Simulation summary

At the LAK on r2SCAN geometries level, an O atom (bonded to 3 Ga; 3.14 Å from the defect) at an O vacancy (charge +2; the missing O was bonded to 3 Ga and 1 Zn; nearest metals Ga at 2.1 Å, Zn at 2.3 Å, Ga at 2.4 Å, Ga at 2.4 Å and Ga at 3.1 Å) in amorphous InGaZnO4 of low density (5.53 g/cm³) (remark: such values missed their lab check; a learned potential made the glass) shows a ¹⁷O quadrupole coupling constant (C_Q) of 5.22 MHz.